a free-standing (001) film of 6 cation layers cut from polar orthorhombic (Pca21) Hf0.5Zr0.5O2, polar axis c, Hf and Zr in alternate planes, with 1 × (O²⁻ added on the positive face and O²⁻ taken off on the negative face) per 26 Å² cell, faces named by its polarization as cut
functional: r2SCAN+rVV10
remark: not checked against measurements; the film left that phase as it relaxed, and what it became depends on the search
mean bond length of O bound to 2 cations (at the polarization's negative face): 2.03 Å
mean Bader charge of O bound to 2 cations (at the polarization's negative face): -1.28 e
mean bond length of O bound to 3 cations (at the polarization's negative face): 2.05 Å
mean Bader charge of O bound to 3 cations (at the polarization's negative face): -1.27 e
mean bond length of O bound to 4 cations (at the polarization's negative face): 2.24 Å
mean Bader charge of O bound to 4 cations (at the polarization's negative face): -1.37 e

substrate-free ZrO2 film 5 cation layers thick, cut parallel to the (210) plane of the antipolar Pbca crystal, indexed on a 10.1 × 5.3 × 5.1 Å cell, bare
functional: r2SCAN+rVV10
remark: not checked against measurements
mean bond length of O bound to 2 cations (at the face with the higher vacuum level): 2.01 Å
mean Bader charge of O bound to 2 cations (at the face with the higher vacuum level): -1.27 e
mean bond length of O bound to 3 cations (at the face with the higher vacuum level): 2.17 Å
mean Bader charge of O bound to 3 cations (at the face with the higher vacuum level): -1.32 e

slab model of the orthorhombic Pca21 HfO2 (010) surface (free-standing, 7 cation layers), polar axis c, bare
functional: r2SCAN+rVV10
remark: not checked against measurements
mean bond length of O bound to 2 cations (at the face with the higher vacuum level): 1.98 Å
mean Bader charge of O bound to 2 cations (at the face with the higher vacuum level): -1.23 e
mean bond length of O bound to 4 cations (at the face with the higher vacuum level): 2.21 Å
mean Bader charge of O bound to 4 cations (at the face with the higher vacuum level): -1.36 e